{"compound": "CdGaSbTe", "space_group": "R3m", "system": "start: r²SCAN", "method": "GW (G0W0@r2SCAN)", "theoretical energy band gap [eV]": 0.61}
{"compound": "Y5Ni2Bi", "space_group": "I4/mcm", "method": "r2SCAN+rVV10", "elongation of the Wulff shape": 1, "flatness of the equilibrium crystal habit": 1.15, "proportion of the equilibrium particle surface occupied by the dominant facet type [%]": 18, "Wulff-shape surface energy Σγ_hkl A_hkl/ΣA_hkl [J/m2]": 1.17, "energy of formation of a 5 nm nanocrystal [eV/atom]": -0.257, "sphericity of the Wulff shape": 0.97}
{"compound": "Dy13Tl2", "space_group": "P-1", "method": "r²SCAN", "remark": "4f moments left out; the magnetic order is undecided", "largest local moment [μB]": 0.18, "magnetisation μ0M [T]": 0.00, "spin polarization ratio at the Fermi energy (absolute value) [%]": 0.00, "ferromagnetic stabilization energy relative to the lowest competing magnetic order [meV per magnetic atom]": -2}
{"compound": "Ta3Ru5B2", "space_group": "P4/mbm", "method": "r²SCAN", "elongation of the Wulff shape": 1.04, "flatness of the equilibrium crystal habit": 1, "proportion of the equilibrium particle surface occupied by the dominant facet type [%]": 34, "Wulff-shape surface energy Σγ_hkl A_hkl/ΣA_hkl [J/m2]": 3.137, "energy of formation of a 5 nm nanocrystal [eV/atom]": -0.261, "sphericity of the Wulff shape": 0.97}